## Ta2Ni3Pt4 in C2/m, no. 12
r2SCAN meta-GGA results
Ta 5d electron count per atom (filled states): 3.9
occupied Ta 5d band centre relative to EF: -3.41 eV
Ni 3d electron count per atom (filled states): 8.8
occupied Ni 3d band centre relative to EF: -1.60 eV
Pt 5d electron count per atom (filled states): 8.9
occupied Pt 5d band centre relative to EF: -4.07 eV

## TiCoNiIn in F-43m, no. 216
r2SCAN meta-GGA results
In 5s electron count per atom (filled states): 1.2
occupied In 5s band centre relative to EF: -7.02 eV
In 5p electron count per atom (filled states): 2.8
occupied In 5p band centre relative to EF: -3.43 eV

## Sc4CoRh2Zn in R-3m, no. 166
r2SCAN meta-GGA results
Zn 3d electron count per atom (filled states): 9.9
occupied Zn 3d band centre relative to EF: -7.41 eV

## Ba6AgAu2N in R3, no. 146
r2SCAN meta-GGA results
Ba 5p electron count per atom (filled states): 6.0
occupied Ba 5p band centre relative to EF: -14.28 eV
Ag 4d electron count per atom (filled states): 9.9
occupied Ag 4d band centre relative to EF: -4.95 eV
Au 5d electron count per atom (filled states): 9.8
occupied Au 5d band centre relative to EF: -4.75 eV